Computed values

At the GW (G0W0 from r2SCAN) level, silicon monosulfide (Cmc2$_1$) shows a calculated band gap E$_g$ of 1.17 eV.
According to HSE06, BaIn$_2$Ge$_2$ (I4/mmm) has a calculated band gap E$_g$ of 0.00 eV.